Calculated properties

According to HSE06, interstitial O near the interface of amorphous HfO2 on amorphous SiO2 (5.3 Å into the amorphous HfO2 from interface 1, bonded to 2 O at charge +2, bonded to 3 Hf at charge -2) (remark: one site in one model; a metastable level; the defect moves or rebonds away from this site; not converged with the cell's size; this method missed its lab check) has a transition level above valence band of amorphous HfO2 (0/-1) of 2.32 eV, a transition level below conduction band of amorphous HfO2 (0/-1) of 3.23 eV, a transition level above valence band of amorphous SiO2 (0/-1) of 3.07 eV and a transition level below conduction band of amorphous SiO2 (0/-1) of 4.41 eV. At the HISS level, nitrogen substituting for oxygen near the interface of amorphous Al$_{2}$O$_{3}$ on amorphous InGaZn$_{4}$O$_{7}$ (0.3 Å into the amorphous Al2O3 from interface 1, at a site bonded to 1 Al + 1 Ga + 2 Zn, Fermi level at the VBM of amorphous InGaZn4O7, against N2 molecules and O2 molecules) (remark: one site in one model; includes a wider rearrangement of the stack; not converged with the cell's size; not checked against measurements) shows a formation energy (charge +4) of -1.62 eV, a formation energy (charge +3) of 0.35 eV and a formation energy (charge +2) of 1.49 eV. According to PBEsol, randomly placed Mo atoms on Ru sites in Ru [P63/mmc] (6.2 per 100 lattice sites) has a shortest distance from Mo to the nearest Mo of 2.67 Å, a shortest distance from Mo to the nearest Ru of 2.60 Å and a shortest distance from Ru to the nearest Ru of 2.60 Å. At the RPBE on r²SCAN+rVV10 geometries level, Re single atom + 2 V_S2 (adjacent columns) in free-standing 1H-WS$_{2}$ monolayer (remark: the same calculation in r2SCAN+rVV10 missed its lab check; at its deepest site the atom has taken the place of one W, which it pushed off) shows a binding energy (at its deepest site, against the free atom, positive if bound) of 4.17 eV and an energy relative to an adatom on the pristine sheet (at its deepest site) of -3.73 eV. At the HISS level, the H-decorated V_N near the interface between SiO$_{2}$ and GaN(1$\bar{1}$00) (d$_{int}$ = 0.5 Å (in GaN, from interface #1)) (remark: one site in one model; shallow levels aren't counted; the passivant doesn't stay bonded at the defect; includes a wider rearrangement of the stack; its depth differs with its charge) shows a stable charge with the Fermi level at the VBM of GaN of 4 e and a stable charge with the Fermi level at the CBM of GaN of -2 e. According to r²SCAN on HSE06 geometries, Ir on Zr's site in monoclinic ZrO2 [P21/c] (charge -2, spin 1/2, about C1 symmetry, nucleus: Ir with 4 O at 1.93 to 2.07 Å and 1 Zr at 2.83 Å, part of the defect and with the most spin) (remark: this charge is never the stable one) has a net spin on the atom (in its Voronoi cell) of 0.804 electrons. According to LDA, non-centrosymmetric orthorhombic Pca21 ZrO$_{2}$ with S on 1.56% of the anion positions (unstressed, Zr$_{32}$O$_{63}$S simulation cell, polarization switching of 32 f.u. along the lowest unconstrained path identified) (remark: not checked against measurements; its saddle is one of uniform reversal) has a switching barrier of 34.8 meV per formula unit. According to r²SCAN+rVV10//rev-vdW-DF2, the reaction Pt(CH3)2(CO)2* → Pt(CH3)(CO)2* + CH3* on Si-terminated PtSi(011) (axes b < a < c) precovered with 5.7 Cl per nm² (simulation cell of 1.58 nm² in the surface plane) (remark: the same calculation in rev-vdW-DF2 missed its lab check on clean surfaces' barriers) has an energy of the transition state relative to the gas-phase reactant of 1.40 eV. At the HSE06-D3(BJ)//r²SCAN+rVV10 level, the reaction O-Zr(NMe2)3* + H2O → O-Zr(NMe2)2(OH)* + HNMe2 (co-reactant's ligand exchange; following O-H* + Zr(NMe2)4 → O-Zr(NMe2)3* + HNMe2; the grafted Zr is bonded to two O and one OH of the surface) on amorphous Ta$_{2}$O$_{5}$ with 4.7 OH/nm² (1.27 nm² slab cell) (remark: r2SCAN+rVV10 missed its lab check on barriers; a higher saddle may lie on the way; one patch of a glass that a learned potential made; the reference surface relaxed to a lower form; the starting fragment isn't quite the equation's) shows an activation barrier (from the adsorbed state) of 0.88 eV and a transition-state energy (relative to the separated reactants) of 0.10 eV. At the HSE06-D3(BJ)//r²SCAN+rVV10 level, the reaction Si-H* + Co(iPr-amd)2 → Si-Co(iPr-amd)* + HiPr-amd (ligand exchange on a hydrogen-ended surface; iPr-amd = N,N'-diisopropylacetamidinato) on Si(100)-(2×1)-H with singly H-terminated dimer atoms (1.18 nm² slab cell) (remark: not checked against measurements) shows an overall barrier (largest rise from any state to a later one, desorption included) of 1.62 eV. At the LAK on r²SCAN geometries level, an O atom (bonded to 1 In, 1 Ga and 2 Zn; 3.98 Å from the defect) at interstitial H (charge +1; as a hydroxyl; nearest metals Ga at 2.3 Å, Zn at 2.4 Å, Zn at 2.5 Å, Zn at 2.5 Å and Ga at 2.9 Å) in amorphous InGaZnO4 of low density (5.53 g/cm³) (remark: such values missed their lab check; a learned potential made the glass) shows a quadrupole coupling C_Q of ¹⁷O of 2.27 MHz. According to HSE06, a complex of an arsenic-on-gallium antisite defect and substitutional tin on the gallium site (As$_{\mathrm{Ga}}$–Sn$_{\mathrm{Ga}}$) in As1 Ga1 (charge 0, spin 1/2, about Cs symmetry, nucleus: Ga with 4 As at 2.45 to 2.46 Å, 8.1 Å from the atom with the most spin, mean of 2 alike) (remark: the isotropic part lacks core polarization) has a principal ⁶⁹Ga hyperfine value (smallest in size) of 41.9 MHz, a principal ⁶⁹Ga hyperfine value (middle in size) of 42.0 MHz and a principal ⁶⁹Ga hyperfine value (largest in size) of 44.5 MHz. According to r2SCAN, a Ga atom (bonded to 5 O at 1.90 to 2.01 Å) in amorphous Ga-Zn mixed oxide with a molar Ga-to-Zn ratio of 5:1 (defect-free, melt-quenched sample 8) (remark: such values missed their lab check; a learned potential made the glass) has a quadrupole coupling C_Q of ⁷¹Ga of 6.8 MHz and a field-gradient asymmetry η of 0.17. According to LAK on r²SCAN geometries, a Zn atom (bonded to 5 O; 3.83 Å from the defect) at an O vacancy (charge +2; the missing O was bonded to 1 Ga and 3 Zn; nearest metals Ga at 2.1 Å, Zn at 2.3 Å, Zn at 2.4 Å, Zn at 2.5 Å and Zn at 3.2 Å) in amorphous Ga-Zn mixed oxide with a molar Ga-to-Zn ratio of 1:2 (remark: such values missed their lab check; a learned potential made the glass) has a quadrupole coupling C_Q of ⁶⁷Zn of -24.9 MHz. At the optB88-vdW on rev-vdW-DF2 geometries level, an ordered monolayer of the phosphonic acid C7H9O3P (R-PO(OH)2 → RPO3H* + ½ H2, R = benzyl) on adsorbate-free TiN(100) (coverage 4.48 molecules nm⁻², 2 per surface cell) (remark: this kind of calculation missed its lab check; such changes were mostly too negative; noisy by about 0.05 eV) shows a change in work function on coating of 0.63 eV. At the r2SCAN level, an In atom (bonded to 5 O; 3.90 Å from the defect) at an O vacancy holding two H (charge +2; as one H on metal and a hydroxyl; the missing O was bonded to 3 In and 1 Ga; nearest metals In at 2.1 Å, In at 2.2 Å, Ga at 2.4 Å, In at 2.4 Å and Ga at 3.7 Å) in amorphous multicomponent oxide with In, Ga and Zn cations in a mole ratio of 3:2:1 (remark: not checked against measurements; a learned potential made the glass; without the cell's charged background, about 0.2 eV higher per unit of positive charge; with the core hole its sign may differ) shows an initial-state In 1s binding-energy shift (relative to its element's mean in the defect-free film) of -0.23 eV and an initial-state In 1s binding-energy shift (relative to the same atom without the defect) of 0.01 eV. At the HSE06-D3(BJ)//r²SCAN+rVV10 level, a neutral O atom on As's site in clean GaAs(110) (1.35 nm² cell) (remark: r2SCAN+rVV10 missed its lab check; includes a rearrangement of the surface; the dopant has lost some of that site's bonds) shows a segregation energy from the sixth atomic layer to the second atomic layer (negative if favourable) of -0.65 eV. At the RPBE//r²SCAN+rVV10 level, the ligand transfer F* + HCOOH → HCOO* + HF, which hands HCOO to a top Hf atom (originally bonded to 6 F) on HfF$_{4}$(100) (lateral cell area of 1.52 nm²) (remark: r2SCAN+rVV10 missed its lab check on barriers) shows an activation barrier (from the adsorbed state) of 1.31 eV, a transition-state energy (relative to the separated reactants) of 0.65 eV and a reverse barrier (from the adsorbed products) of 0.35 eV. According to r²SCAN+rVV10, a single Co adatom at a close-packed step on the Ag(100) surface has an energy at the step's foot relative to the terrace of -0.378 eV. At the HSE06 level, a complex of substitutional silicon on the boron site and a nitrogen vacancy defect (Si$_{\mathrm{B}}$–Vac$_{\mathrm{N}}$) in hexagonal BN (at the measured lattice, charge -1, spin 1/2, about C2 symmetry, nucleus: N with 3 B at 1.40 to 1.44 Å, 2.76 Å from the atom with the most spin, mean of 2 alike) shows a net p spin on the atom (in its PAW sphere) of 0.009 electrons. At the r²SCAN+rVV10 level, the etch step H(g) → H (on the site's neighbour Ge), with the surface's Ge-Ge parted (the first reaction of H• near the Ge-Ge back bond of (*Ge)2GeF2; once the site has reacted with 1 F2) on Ge(111), with one F on each top Ge atom (1.25 nm² cell) (remark: an adsorbed atom starts beneath the surface) shows a zero-point correction to the reaction energy (from the separated reactants to the product) of 0.18 eV. At the ωB97M-V/C-PCM//B3LYP-D4 level, the Br$_{2}$-induced oxidation in water of the In–N linkage in an InCl$_{2}$(H$_{2}$O)–NH$_{2}$ cluster representing InN (3 extra explicit H2O, [etchant] = 1 M, multistep oxidation pathway) (remark: this method missed its lab check; no saddle was found, so a constrained structure stands in for it; includes the metal's uptake of water; the metal may hold too few waters) shows a Gibbs energy of the first transition state relative to the separated reactants (N-Br forms, 25 °C) of 58.9 kJ/mol and a Gibbs energy of the second transition state relative to the separated reactants (Br-Br breaks, 25 °C) of -11.7 kJ/mol. At the optB88-vdW//rev-vdW-DF2 level, cyclo[CH2CH2CH2CH2CH] adsorbed on Si-terminated Mo5Si3(110) (remark: the same calculation in rev-vdW-DF2 missed its lab check) shows a formation energy (against CH4(g) and H2(g)) of 3.27 eV. According to rev-vdW-DF2 on r²SCAN+rVV10 geometries, the reaction Si-O + H2 → Si-H + H-O of one molecule with one Si-O bond in non-crystalline Si$_{4}$O$_{5}$N$_{2}$ (single site selected for low E$_{TS}$, d(Si–O) = 1.69 Å, θ(Si–O–Si) = 94°, attacked Si bonded to 3 N + 1 O, leaving O to 2 Si) (remark: not checked against measurements; a learned potential made the glass) has an energy of the molecule beside the bond before it reacts (relative to the free gas and the empty glass) of -0.03 eV. At the r²SCAN-D4/SMD//B3LYP-D4 level, the aqueous Al–N oxidation reaction between H2O2 and the AlCl2(H2O)–NH2 molecular cluster model of AlN (microsolvated by 3 additional H2O, c(etchant) = 1 mol/L, oxidation in multiple steps) (remark: this method missed its lab check; B3LYP-D4 and ωB97M-V disagree, so the saddle may be misplaced; the metal has fewer neighbors than in many solids, so may react far more easily than its film; the metal may hold too few waters; ωB97M-V's barriers on metals are below measured ones) shows a Gibbs energy barrier at 25 °C (largest rise from the reactants or any minimum reached first) of 116.7 kJ/mol and a log10 of the Eyring rate per bond in s⁻¹ (25 °C, 1 mol/L of etchant) of -7.7. According to LAK on r²SCAN+rVV10 geometries, bromine-doped 2H-MoS$_{2}$ (P63/mmc) at a doping level of 5.8×10²⁰ atoms/cm³ (1.56% S-site substitution) (bulk van der Waals crystal, ordered neutral dopants, lattice fixed at undoped-host r2SCAN+rVV10 values, m (Cs) site, without spin-orbit coupling) (remark: not checked against measurements; another form is close in energy, and other methods may prefer it) has a calculated mean energy of the majority-spin impurity band in the gap (above the valence band edge) of 0.67 eV, a calculated bottom of the majority-spin impurity band in the gap (above the valence band edge) of 0.62 eV, a calculated top of the majority-spin impurity band in the gap (above the valence band edge) of 0.72 eV, a filling of the majority-spin impurity band in the gap of 100 %, a share on Br of the majority-spin impurity band in the gap of 10 % and a share on Br's neighbors of the majority-spin impurity band in the gap of 61 %. According to PBEsol on HSE06 geometries, a complex of substitutional magnesium on the gallium site and substitutional phosphorus on the nitrogen site (Mg$_{\mathrm{Ga}}$–P$_{\mathrm{N}}$) in Ga1 N1 (charge state 0, total spin 1/2, approximate point group C3v) has a net spin on all the Ga atoms of 0.06 electrons, a net spin on all the Mg atoms of 0.04 electrons, a net spin on all the N atoms of 0.47 electrons and a net spin on all the P atoms of 0.43 electrons. According to r²SCAN on HSE06 geometries, a complex of substitutional iron on the gallium site and the lithium interstitial (Fe$_{\mathrm{Ga}}$–Li$_{\mathrm{i}}$) in beta-Ga$_{2}$O$_{3}$ (charge +1, spin 5/2, on the Ga site with 6 O at a mean 2.00 Å, about C1 symmetry, nucleus: Ga with 4 O at 1.83 to 1.86 Å, 3.3 Å from the atom with the most spin) (remark: the isotropic part lacks core polarization; in a test radical the isotropic part was over 25% off the all-electron value) has an isotropic ⁶⁹Ga hyperfine coupling a of 6.68 MHz and an axial ⁶⁹Ga hyperfine coupling b (A∥ = a + 2b) of 0.85 MHz. According to PBEsol ΔSCF on HSE06 geometries, an O atom (bonded to 2 Si at 1.66 to 1.67 Å with an angle of 166°; 5.5 Å from the defect's centre; 2.8 Å into the amorphous SiO2 from the Si/SiO2 interface at the channel's lower face) at an O vacancy (charge 0; 2.6 Å into the amorphous SiO2 from the SiO2/HfO2 interface nearest the channel's lower face) in a stack of HfO2/SiO2 on Si(001) (remark: atoms' shifts narrowly missed their lab check; one small model of the interface) has a core-level O 1s binding-energy shift (relative to the same atom without the defect) of -0.03 eV, an initial-state part of the O 1s shift (relative to the same atom without the defect) of -0.02 eV and a final-state (screening) part of the O 1s shift (relative to the same atom without the defect) of -0.01 eV. According to r²SCAN+rVV10, a shorted capacitor of wurtzite Al0.67Sc0.33N (0001) between Mo(110) electrodes (8 cation planes thick, ordered alloy with zigzag chains of the rarer cation, bcc Mo strained to fit the film, abrupt single-domain model, with 1/3 N added for each outermost cation at its top interface, polarized away from the top interface) (remark: not checked against measurements) has a mean out-of-plane polar cation-anion offset in the bulk of 0.50 Å. At the PBEsol on r²SCAN+rVV10 geometries level, a polar Pca2_1 Hf$_{0.5}$Zr$_{0.5}$O$_{2}$(001) slab between the (110) faces of two silver electrodes shorted together (8 cation layers, ordered cation arrangement, fcc silver pseudomorphic to the film, single ferroelectric domain, abrupt junctions, P relative to centrosymmetric cubic fluorite) (remark: the same calculation in HSE06 missed its lab check; the electrode is strained by up to 6.8%; an electrode reconstructed) shows an electron barrier (interface that the polarization points away from) of 2.47 eV, an electron barrier (interface that the polarization points toward) of 1.98 eV, a hole barrier (interface that the polarization points away from) of 1.60 eV and a hole barrier (interface that the polarization points toward) of 2.09 eV. According to r²SCAN+rVV10, a shorted parallel-plate capacitor made of (0001)-oriented WZ Al$_{0.67}$Sc$_{0.33}$N and (001)-oriented, iridium-terminated IrAl electrodes (8 cation planes thick, ordered alloy with zigzag chains of the rarer cation, CsCl-type IrAl strained to fit the film, abrupt single-domain model, polarized from bottom to top, with one N moved from the film's outermost layer into the electrode at the bottom interface, one per 83 Å², neutral cell, planes counted from the interface that the polarization points away from) (remark: not checked against measurements; the electrode is strained by up to 5.7%) has a defect-induced band shift relative to the Fermi level in cation plane 7 of -0.09 eV and a defect-induced band shift relative to the Fermi level in cation plane 8 of -0.08 eV.